Simulation summary

An O atom (bonded to 2 In and 2 Ga; 3.10 Å from the defect) at interstitial H (charge +1; as a hydroxyl; nearest metals Ga at 2.3 Å, In at 2.6 Å, Ga at 2.8 Å, Ga at 2.8 Å and Ga at 2.9 Å) in non-crystalline In–Ga–Zn oxide with [In]:[Ga]:[Zn] = 1:2:1 was studied in LAK on r²SCAN geometries (remark: such values missed their lab check; a learned potential made the glass; the sign means little, as η is near 1), where its ¹⁷O quadrupolar coupling constant C_Q equals -3.23 MHz.
Within HSE06 ΔSCF on r²SCAN+rVV10 geometries, a C atom (in C8H17FeN2; bonded to H, N and 2 C; one of 2 alike) of the adsorbed product of the step O-H* + Fe(iPr-amd)2 → O-Fe(iPr-amd)* + HiPr-amd (iPr-amd = N,N'-diisopropylacetamidinato) on (101)-oriented α-cristobalite SiO2 with a single-silanol surface concentration of 4.9 × 10¹⁴ cm⁻² (adsorption density 0.61 nm⁻²) (remark: not checked against measurements; the product may have lower forms; less sure, as electrons probably drifted into a level that the hole pulls down) is found to have an E_B(C 1s) − E_B(C 1s of C bonded to 4 H in gas-phase CH4) of 0.11 eV.
Within DFT (LDA), AlInSe3 monolayer, α-In2Se3 structure, selenium-aluminum-selenium-indium-selenium from the bottom (relaxed from a polar seed structure with metal-anion tetrahedra below and octahedra above) (remark: not checked against measurements; another form is lower than the polar one) is found to have an absolute VBM position (referenced to the vacuum above) of -6.311 eV and a conduction-band minimum (CBM) measured from the upper-surface vacuum level of -5.328 eV.
the aqueous cleavage of the Si-Si bond of Si(SiH3)2(OH)-SiH3 (a cluster model of silicon) by water (helped by NH3) (3 further explicit waters, etchant at 1 mol/L, direct path with no adduct) was studied in LC-ωPBE-D3(BJ)/SMD//B3LYP-D4 (remark: this method missed its lab check), where its Gibbs free energy of the reactant complex relative to the separated reactants at 25 °C equals 16.5 kJ mol⁻¹, its free-energy barrier from the infinitely separated reactants to the first TS at 25 °C (Si–O bond formation, Si–Si bond rupture and H transfer) equals 68.7 kJ mol⁻¹, its intermediate free energy referenced to the free reactants (bond broken, entering group bonded to the centre, 25 °C) equals 56.5 kJ mol⁻¹, its ΔG‡(TS2, H transfer) measured from the separated reactants at 25 °C equals 53.9 kJ mol⁻¹ and its Gibbs energy ΔG of the post-reactive complex relative to the reactants at infinite separation (25 °C) equals -67.3 kJ mol⁻¹.
Within hybrid DFT (HSE06), nitrogen on the oxygen site near the interface of a-Al2O3 on a-InGaZn4O7 (layer: amorphous InGaZn4O7, distance from interface 1: 1.0 Å, bonded atoms: 1 Al + 2 Ga + 1 Zn) (remark: one site in one model; the glass itself may hold the carrier; a nearby site is lower; a lower state of another sort isn't counted; includes a wider rearrangement of the stack; not converged with the cell's size; an unsure charge correction; this method missed its lab check; includes rebonding) is found to have a mass-weighted distortion ΔQ (+5/+2) of 15.6 amu^½ Å.
transition state 3 of the WO2(OH)-OWO2OH + HF2⁻ reaction in water (W–O scission pathway, cluster model of WO3) (4 further explicit waters, etchant at 1 mol/L, a path on which the metal first binds the new group; at this point: H transfer) was studied in ωB97M-V/SMD//B3LYP-D4, where its W–O(leaving group) Wiberg bond index equals 0.23, its central W atomic charge (IAO) equals 2.20 e and its leaving O atom charge (IAO) equals -0.84 e.
Within a mean-field microkinetic model on optB88-vdW//rev-vdW-DF2 (worse than guessing on published processes), thermal (plasma-free) ALD of Ru on Ru(0001), Ru3(CO)12 + CH3CH2OH chemistry (doses: 10 Pa for 2 s then 100 Pa for 10 s, with 5 s purges) (remark: this model missed its lab check; the model has no sink for the precursor's carbon, so any that stays limits growth; unlimited, CVD-like growth from an endless supply of gas, with solid C favoured; the cycles swing, perhaps falsely, and their mean is taken) is found to have a net GPC (Ru, 200 °C) of 290 atoms/nm².
Within ωB97M-V/C-PCM//B3LYP-D4 with no outer waters, the aqueous equilibrium [TiO(H2O)5]²⁺ + C2H6O2 ⇌ [TiO(C2H6O2)(H2O)3]²⁺ + 2 H2O (ligand, in any protonation state: ethylene glycol) (remark: not checked against measurements, and ωB97M-V/SMD's mean absolute error on binding constants is 9.3 log units) is found to have a logarithm of the equilibrium constant (log_10 K) at 25 °C of 1.8.
Within HSE06 (relaxed in HSE06), amorphous aluminum tin zinc oxide (Al:Sn:Zn = 1:2:4 in atomic ratio) with interstitial hydrogen (averaged over sites) (remark: a learned potential made the glass; probably too shallow; leaves out levels buried in the valence band, so may be too shallow) is found to have an occupied KS level of H measured from the conduction-band minimum, q = -1 of -2.33 eV.
Within r²SCAN+rVV10 with HSE06 band edges, Sb_Ge in Ge4Se3S in P-1 (ordered alloy, host site 2i (neighbors: 1 × S, 2 × Se, ⟨d⟩ = 2.53 Å)) (remark: this method missed its lab check) is found to have a maximum stable charge state of 1 e and a minimum stable charge state of -1 e.
A surface Hf atom (bonded to 4 O and 2 F, and to F of the adsorbate; 1.0 Å below the adsorbate-free surface's top heavy atom) beside intact adsorbed BF3 on fluorinated monoclinic HfO2(001) surface with 7.6 bridging F atoms per nm² (adsorption density 0.95 nm⁻²) was studied in PBEsol ΔSCF on r²SCAN+rVV10 geometries (remark: its lab check passed, but had no case like this; one of several forms of this termination; the surface is metastable, as it has a lower form; less sure for a transition metal in a compound), where its E_B(Hf 4f7/2) − E_B(substrate Hf 4f7/2) equals 0.29 eV.
polar orthorhombic (Pca21) HfO2 with Sc on 12.5% of the cation sites and compensating vacancies on 3.12% of the O sites ((111) film at -2% biaxial strain, one quasi-random Hf28Sc4O62 cell, uniform polarization reversal with the polar and spacer layers swapping roles) was studied in r²SCAN+rVV10, where its average anion displacement during polarization switching, measured against the cations equals 0.545 Å and its path-averaged effective charge of an anion equals -1.95 e.
One H2O molecule in a-Hf2Si2O5N2 was studied in transition-state theory on PBE0-D3(BJ) on r²SCAN+rVV10 geometries (remark: not checked against measurements; a learned potential made the glass; may hold only below about 10^-5 Pa; for the intact gas, which may also react with the glass; may be too low, as a cell with no path isn't counted; uncertain by an order of magnitude or more; a real film may be far more permeable; in some cells the gas reacts beyond the saddle, or a lower path may be missing), where its 4-cell median of log₁₀ permeability at 25 °C in the dilute limit, with permeability in mol·m/(m²·s·Pa) equals -49.8.
Within HSE06 on r²SCAN geometries, an In atom (bonded to 6 O; to 7 O without the defect; 2.39 Å from the defect) at an O vacancy holding one H (charge +1; as H on metal; the missing O was bonded to 4 In; nearest metals In at 2.0 Å, In at 2.4 Å, In at 2.5 Å, In at 2.6 Å and In at 3.4 Å) in amorphous In2O3 (remark: such values missed their lab check, which had only other elements; a learned potential made the glass) is found to have a ¹¹⁵In quadrupolar coupling constant C_Q of 176 MHz.
C_i in hafnium nitride (HfN) in Fm-3m (C on the N site with the host atom pushed off it, p(CH4) = p(H2) = 1 bar, assuming no compound formation) was studied in r²SCAN+rVV10 on rescaled r²SCAN geometries (remark: not checked against measurements), where its common logarithm of the equilibrium C-to-host atom ratio in solid solution at 100 °C equals -60.7, its common logarithm of the equilibrium C-to-host atom ratio in solid solution at 400 °C equals -31.0 and its common logarithm of the equilibrium C-to-host atom ratio in solid solution at 800 °C equals -16.9.
Within r²SCAN+rVV10//rev-vdW-DF2, Al(CH3)2Cl adsorbed on Al-terminated Al3Ta(110) precovered with 8.6 CH3O per nm² (1.4 nm² cell) (remark: the same calculation in rev-vdW-DF2 missed its lab check on clean surfaces; an adsorbed state may be short-lived; the layer has a lower arrangement that the search missed; it binds differently on the clean surface) is found to have a change in adsorption energy relative to the clean surface (positive = weaker binding) of 1.14 eV.